Formula, Symmetry, System, Theory, Result
AgSn5, "Fmmm, #69", "neutral Sn-on-Ag antisite defect (Sn_Ag), 24-atom cell", GGA-PBEsol, density of states within about 0.4 eV of the Fermi level 0.469 states/eV per atom
YZnIn2, "P4/mmm, #123", "neutral Y-on-In antisite defect (Y_In), 32-atom cell, from the pure elements", PET-MAD-S 1.6 (machine-learned potential), formation energy 0.30 eV